Computed values

Task: estimate the DFT (PBEsol) result for Be1 Cd3 S1 Te3 (Cm, no. 8) (remark: doubtful).
Answer: static dielectric constant κ 11.4

Task: estimate the DFT (r2SCAN) result for PoGa2Se4 (I4/m).
Answer: static dielectric constant κ 14.6

Task: estimate the DFT (PBEsol) result for F6 K1 Na1 Sn1 (P312, no. 149).
Answer: static dielectric constant κ 4.7

Q: What does DFT (r2SCAN) give for Br3 Cl1 H3 I2 Li3 (Cm, no. 8) (ε_biax = -0.5% in the (001) plane)?
A: The static dielectric constant κ is 4.9.

Task: estimate the DFT (r2SCAN) result for Ag1 Li1 Se1 (Pmn2_1, no. 31) (remark: doubtful).
Answer: static dielectric constant κ 11.9

Q: What does DFT (LDA) give for H6 Rb2 Si1 (Fm-3m, no. 225)?
A: The static dielectric constant κ is 5.6.

Task: estimate the DFT (r2SCAN) result for ordered Mg0.5Cd0.5O (I-42d, no. 122) (at p = 12 GPa).
Answer: static dielectric constant κ 10.5

Task: estimate the DFT (r2SCAN) result for KNa2CdH5 (Immm) (on the lattice of KNa2MgH5).
Answer: static dielectric constant κ 13.4